Computed values

compound	space group	case	functional	remark	average nearest-neighbour interatomic distance [Å]	height difference between the highest and lowest nuclei in the film [Å]	shortest interatomic distance d$_{min}$ [Å]
Ag4 Cu1(1 1 0) surface	P4/mmm	8.0 Å thin film	DFT-r2SCAN	-	2.737	6.149	2.572
Al1 B6 Hf2(10$\bar{1}$0) surface	P6/mmm	18.5 Å thin film	DFT-r2SCAN	-	1.981	17.08	1.670
Fe1 Mn1(10$\bar{1}$0) surface	P$\bar{3}$m1	6.3 Å thin film	DFT-PBEsol	doubtful	2.373	4.790	2.366
Fe2 Si1 Ti1(1 1 0) surface	Fm$\bar{3}$m	6.0 Å thin film	DFT-r2SCAN	doubtful	2.386	4.135	2.329
Pd7 Pt2(10$\bar{1}$0) surface	P$\bar{6}$2m	6.6 Å thin film	DFT-r2SCAN	-	2.656	4.563	2.627
Cr1 F6 K2 Na1(1 1 0) surface	Fm$\bar{3}$m	5.8 Å thin film	DFT-HSE06	-	2.077	5.099	1.859
Ba1 Ga2 Ni2(1 0 0) surface	I4/mmm	6.2 Å thin film	DFT-r2SCAN	-	2.565	4.515	2.353
Ag2 Ge1 Mg1 Se4(1 0 0) surface	I$\bar{4}$	8.9 Å thin film	DFT-PBEsol	-	2.428	9.253	2.268